Calculated properties

## iridium diffusion along the coincidence-site-lattice interface between rhodium (111) and titanium-terminated TiN(111), 16:13 coincidence cell, rotation angle 13.9°, TiN strained by -0.4% and -0.4%
RPBE results
remark: the same calculation in r2SCAN missed its lab check; an idealized interface; metastable, as the host can rebuild around the defect
relative energy of the substitutional Ir–vacancy pair on Rh sites, referenced to the most stable Ir state there: 1.33 eV